Simulation summary

Mg4H7F (space group Amm2) was studied in PET-MAD-S 1.6 (machine-learned potential), where its lowest optical phonon frequency at Γ (imaginary shown as negative) equals 121.9 cm-1. Within DFT-PBEsol, tetragonal TiAu2 (space group I4/mmm, no. 139) (+1.6% biaxial strain in the (001) plane, other dimensions held) is found to have a lowest optical phonon frequency at Γ (imaginary shown as negative) of 110.8 cm-1. Within PBE+D3(BJ), tetragonal AgInTe2 (space group P-4m2, no. 115) is found to have a lowest optical phonon frequency at Γ (imaginary shown as negative) of 25.60 cm-1. Within MACE-MPA-0 (machine-learned potential), ZnSiN2 (space group P3m1) (+1.5% biaxial strain in the (0001) plane) is found to have a lowest optical phonon frequency at Γ (imaginary shown as negative) of 163.3 cm-1. Within PET-OMat-S (machine-learned potential), SiGe (space group P3m1) (+3.6% uniaxial strain along [11-20]) is found to have a lowest optical phonon frequency at Γ (imaginary shown as negative) of 56.70 cm-1. Within DFT-PBE, rhombohedral Cs2O (space group R-3m, no. 166) (-1.5% uniaxial strain along [1-100]) is found to have a lowest optical phonon frequency at Γ (imaginary shown as negative) of 46.44 cm-1. Within WC, orthorhombic AlTaO4 (space group Cmmm, no. 65) (+1.8% shear strain between [100] and [001]) is found to have a lowest optical phonon frequency at Γ (imaginary shown as negative) of 101.5 cm-1. L10 NiCu (-2.4% biaxial strain in the (001) plane) was studied in DFT (LDA), where its lowest optical phonon frequency at Γ (imaginary shown as negative) equals 189.1 cm-1. B2 CoAl (-2% biaxial strain in the (001) plane) was studied in DFT-PBE, where its lowest optical phonon frequency at Γ (imaginary shown as negative) equals 337.1 cm-1. Within DFT-PBEsol, cubic ordered Ge0.5Si0.5O2 (space group F-43m, no. 216) is found to have a lowest optical phonon frequency at Γ (imaginary shown as negative) of -125.7 cm-1 and a direction-averaged optical dielectric constant of 2.173. Within SevenNet-l3i5 (machine-learned potential), trigonal MgCd2ZnTe4 (space group P3m1, no. 156) is found to have a lowest optical phonon frequency at Γ (imaginary shown as negative) of 24.29 cm-1. Within PBE+D3(BJ), rock-salt AgCl (space group Fm-3m, no. 225) (+1.6% biaxial strain in the (111) plane) is found to have a lowest optical phonon frequency at Γ (imaginary shown as negative) of 106.6 cm-1.